Computed values

Rh2MnTi3 (space group P4/mmm), neutral vacant titanium site (8-fold site), 24 atoms per supercell; hybrid DFT (HSE06); density of states N(E) averaged over approximately E_F ± 0.4 eV 0.281 states/eV per atom
Cu3AsS4 (space group P-43m), Mg substituting for As, 1 in 4; OFR2; density of states N(E) averaged over approximately E_F ± 0.4 eV 0.481 states/eV per atom
Ir2TaZrSi2 (space group P21/m), niobium replacing tantalum, substituted fraction x = 1/4; DFT-PBEsol; density of states N(E) averaged over approximately E_F ± 0.4 eV 0.482 states/eV per atom
AuBa2Sb (space group P4/mmm), strontium replacing barium, substituted fraction x = 1/16; hybrid DFT (HSE06); density of states N(E) averaged over approximately E_F ± 0.4 eV 0.271 states/eV per atom
GaNiPd (space group P4/nmm); r2SCAN+SOC; density of states N(E) averaged over approximately E_F ± 0.4 eV 0.597 states/eV per atom
Cu3Co3W2 (space group R32); DFT-PBEsol; density of states N(E) averaged over approximately E_F ± 0.4 eV 0.639 states/eV per atom
In4BaGe2 (space group P42/mnm), silicon replacing germanium, substituted fraction x = 1/8; hybrid DFT (HSE06); density of states N(E) averaged over approximately E_F ± 0.4 eV 0.417 states/eV per atom
Ni7Ir3 (space group C2/m); DFT-PBEsol; density of states N(E) averaged over approximately E_F ± 0.4 eV 1.694 states/eV per atom
Hf2Si (space group I4/mcm); MN15-L; density of states N(E) averaged over approximately E_F ± 0.4 eV 0.405 states/eV per atom
Ag2Au7 (space group P-31m), neutral vacant silver site, 27 atoms per supercell; DFT (r2SCAN) (remark: doubtful); density of states N(E) averaged over approximately E_F ± 0.4 eV 0.325 states/eV per atom
GaIn4Pt (space group P4/mmm); HISS; density of states N(E) averaged over approximately E_F ± 0.4 eV 0.276 states/eV per atom
ZnC (space group P-3m1); r2SCAN+rVV10 (remark: doubtful); density of states N(E) averaged over approximately E_F ± 0.4 eV 0.177 states/eV per atom
Ti3As (space group I-4), germanium replacing arsenic, 12.5% Ge-doped; hybrid DFT (HSE06); density of states N(E) averaged over approximately E_F ± 0.4 eV 0.479 states/eV per atom
GaIn3Zn4Ca2 (space group P-4m2), neutral calcium-on-indium antisite (5-fold site), 30 atoms per supercell; r2SCAN+D3(BJ)-ATM; density of states N(E) averaged over approximately E_F ± 0.4 eV 0.329 states/eV per atom
FeMn (space group P-6m2); DFT (r2SCAN); density of states N(E) averaged over approximately E_F ± 0.4 eV 1.124 states/eV per atom
TaTiN (space group P3m1), oxygen replacing nitrogen, substituted fraction x = 1/9; HSE12s+SOC; density of states N(E) averaged over approximately E_F ± 0.4 eV 0.259 states/eV per atom